Simulation summary

formula  symmetry  case  method  calculated band gap [eV]
GeSi2O6  C222  at 3 GPa  PBE0  7.23